Calculated properties

Crystal; Symmetry; System; Theory; Remark; Result; experimental value
Nb3Mo3GaGe; R3, no. 146; on the lattice of Nb3Mo3SnGe; r2SCAN; -; "average nearest-neighbor distance ⟨dNN⟩ 2.622 angstrom; average nearest-neighbor distance at the 12-coordinate Ga site 2.862 angstrom"; -
Au6In2Sn; C2/m, no. 12; -; r2SCAN; -; E_form -0.12 eV per atom; -
Mn2CoGe; P4/mmm; -3% biaxial strain in the (001) plane; HSE06; doubtful: it relaxed to a cell whose proportions differ from the given one's by over 8%; volume per atom 14.4 Å^3/atom; -
Lu6Se5; C2/m, no. 12; +1.6% biaxial strain in the (001) plane, other dimensions held; PBEsol; -; "D(E) averaged from about 0.4 eV below to about 0.4 eV above EF 0.541 states/eV per atom; strain energy 6.233 meV per atom; half-trace of the in-plane stress tensor (compression negative) 2.712 GPa"; -
Nb2O5; P-1, no. 2; at 8 GPa; G0W0+BSE; -; n at 589 nm including e–h interaction 2.578; Nb2O5 (B, C2/c) at ambient pressure: refractive index = 2.64 (at 632.8 nm)
B2 PdAl; Pm-3m; +1% uniaxial strain along [111]; rev-vdW-DF2; -; volume per atom 14.4 Å^3/atom; -
LiNbO3-type ZnGeO3; R3c, no. 161; at 3 GPa; SevenNet-l3i5 (machine-learned potential); -; volume per atom 9.8 Å^3/atom; -
BeCdZn2TeSe3; Pm; -; r2SCAN; -; E_form -0.70 eV per atom; -
MgLaAu2Zn2; C2/m, no. 12; -; LDA; -; D(E) averaged from about 0.2 eV below to about 0.2 eV above EF 0.586 states/eV per atom; -
YAl2B5N8; P3m1, no. 156; -; r2SCAN+D3(BJ)-ATM; -; volume per atom 11.1 Å^3/atom; -
BaIn2O4; P2_1/m, no. 11; -0.8% biaxial strain in the (100) plane; r2SCAN; -; "hole effective mass (harmonic mean over directions) 1.379 mₑ; strain energy 1.552 meV per atom; half-trace of the in-plane stress tensor (compression negative) -1.706 GPa"; -
niggliite (PtSn); -; -; r2SCAN; -; Debye temperature derived from elastic moduli 238.7 K; -
MoMnFeZn; F-43m, no. 216; -; TM; doubtful: it includes the strain energy of another functional's geometry; E_form 0.11 eV per atom; -
Cd2Zn4S5Se; P3m1, no. 156; -; TPSS; -; computed band gap Eg 0.80 eV; -
Fr2HfF6; P-3m1, no. 164; -; r2SCAN0; -; computed minimum direct band gap 10.13 eV; -
Ca2TiS2Se2; I4/mmm, no. 139; -; PBEsol; -; computed band gap Eg 0.00 eV; -